ordered MgTe0.75Se0.25 (#115)
functional: r2SCAN+rVV10
ΔEf: -1.1 eV atom⁻¹

ordered Mg0.5Zn0.5F2 (#65)
functional: DFT (r2SCAN)
ΔEf: -3.2 eV atom⁻¹

Hf2GaSb3 (P-4m2)
functional: DFT (r2SCAN)
V/N: 22 Å³ per atom

Gd3Sc3OsPd2 (#189)
functional: DFT (r2SCAN)
V/N: 23 Å³ per atom

Mg2OsSi3 (P63/mmc)
functional: DFT (r2SCAN)
ΔEf: -0.3 eV atom⁻¹

As-doped ZnTe (10^20 cm⁻³) grown at 1000 °C with an anion share of 0.4
functional: HSE (33% exact exchange) with PBEsol spin-orbit shift
acceptor level measured from the valence-band edge: 0.0481 eV

BaCd (#221)
functional: r2SCAN+rVV10
ΔEf: -0.3 eV atom⁻¹

ErNiSi3 (Cmmm)
functional: DFT (r2SCAN)
remark: 4f moments left out
magnetic moment: 0.0 Bohr magnetons per atom

CuAsSe2 (#62)
functional: r2SCAN+rVV10
mass density: 5.66 g/cc
formation energy with respect to competing phases: 23 meV atom⁻¹
cohesive energy per atom: 3.29 eV atom⁻¹

HfSnO4 (#47)
functional: r2SCAN+rVV10
ΔEf: -2.9 eV atom⁻¹

Y2MgSe4 (#227)
functional: DFT (r2SCAN)
ΔEf: -2.0 eV atom⁻¹

NaTe2O4Cl (#123), (001) slab
functional: HSE06, with the vacuum from r2SCAN+rVV10
ionization energy (HSE06): 8.16 eV
electron affinity (EA) from the HSE06 hybrid functional: 6.78 eV

CsAs4O6F (#191)
functional: optB86b-vdW
mass density: 4.01 g/cc
formation energy with respect to competing phases: 51 meV atom⁻¹

ZnHfF6 (#148)
functional: r2SCAN+rVV10
magnetic moment: 0.0 Bohr magnetons per atom

GaAs with 42% GaP, doped with 10^18 cm⁻³ Zn, grown at 600 °C with anion share 0.7
functional: VASP (PBEsol with hybrid band edges)
log10 of the hole concentration in cm⁻³: 17.90
acceptor level measured from the valence-band edge: 0.0319 eV
base-10 logarithm of the compensating charge per cubic centimeter: 14.84
μ − μ_sat: -0.392 eV

ZrWTc2 (#225)
functional: r2SCAN+rVV10
V/N: 16 Å³ per atom